Simulation summary

r2SCANh gives FeCu₁₆La₇O₃₂ (No. 5) a formation enthalpy of -1.7 eV per atom.